Calculated properties

oxygen at an interstitial site near the junction of orthorhombic-phase Hf0.5Zr0.5O2(100) and amorphous Al2O3 (0.6 Å into the orthorhombic Hf0.5Zr0.5O2 from interface 1, bonded to 1 Al + 1 Hf + 1 O + 1 Zr at charge +2, bonded to 1 Al + 1 Hf + 1 Zr at charge -2) was studied in HSE06 (remark: one site in one model; a metastable level; the defect moves or rebonds away from this site; this method missed its lab check; includes rebonding), where its vertical level for charge -1 → 0 above the VBM of orthorhombic Hf0.5Zr0.5O2 equals 0.35 eV, its Franck-Condon shift in the final state of the -1 → 0 charge transition equals 2.50 eV and its mass-weighted structural difference between the equilibrium geometries in charge states 0 and -1 equals 19.8 amu^½ Å.